{"compound": "monoclinic CdClIO2Pb2", "space_group": "Cm, #8", "method": "HSE06", "remark": "doubtful: it includes the strain energy of another functional's geometry", "mixing energy relative to Pb2CdO2Cl2 and Pb2CdO2I2 in the C2/m structure [meV/atom]": 8.786}